Q: What does DFT-PBE give for orthorhombic Al$_{4}$TeSeP$_{2}$ in Fmm2, No. 42?
A: The density of states N(E) averaged over approximately E$_{F}$ ± 0.2 eV is 0.304 states/eV per atom.

Task: estimate the DFT-PBE result for Ge3Si5 in Pm (-2.4% uniaxial strain along [100]).
Answer: elastic strain energy 5.712 meV/atom and stress along the uniaxial loading direction (positive for tension) -3.439 GPa

Task: estimate the SevenNet-l3i5+D3(BJ) (machine-learned potential) result for rhombohedral Bi$_{8}$Se$_{9}$ in R$\bar{3}$m, No. 166 (remark: without LO-TO splitting).
Answer: highest Γ-point phonon frequency 172 cm-1

Task: estimate the DFT-PBE result for Sn3Si3C4Ge2 in P3m1 (at 10 GPa) (remark: doubtful).
Answer: density of states N(E) averaged over approximately E$_{F}$ ± 0.4 eV 0.145 states/eV per atom

Q: What does EAM (force field) give for TaCu5 in P6322?
A: The mean atomic volume is 12.3 Å^3/atom.

Task: estimate the r2SCAN+D3(BJ)-ATM result for orthorhombic HfTiO$_{4}$ (hafnium titanate) in Pmc2$_{1}$, No. 26 (-1.5% biaxial strain in the (100) plane).
Answer: electron effective mass 1.54 m₀

Task: estimate the SevenNet-0 (machine-learned potential) result for an ultrathin sheet of W$_{2}$HfS$_{3}$Se$_{3}$ (+1% biaxial strain in its plane) (remark: without LO-TO splitting).
Answer: highest Γ-point phonon frequency 359 cm-1

Task: estimate the PBE+D3(BJ) result for trigonal MoTaSSe$_{3}$ in P3m1, No. 156 (-0.5% biaxial strain in the (0001) plane).
Answer: mean atomic volume 19.7 Å^3/atom

Q: What does DFT (r2SCAN) give for orthorhombic BN (boron nitride) in Fmm2, No. 42 (remark: doubtful: it includes the strain energy of another functional's geometry)?
A: The relative energy vs. the P63/mmc polymorph is -0.27 meV/atom.

Task: estimate the DFT (r2SCAN) result for tetragonal BiCdCaF in P4/nmm, No. 129.
Answer: formation energy -1.77 eV/atom

Q: What does PBE+D3(BJ) give for alarsite (aluminum arsenate) (+3% biaxial strain in the (0001) plane, other dimensions held)?
A: The computed bandgap is 3.69 eV.

Q: What does MACE-MPA-0 (machine-learned potential) give for orthorhombic Al$_{2}$CuRu in Cmme, No. 67 (-2.4% uniaxial strain along [100])?
A: The mean atomic volume is 13.3 Å^3/atom.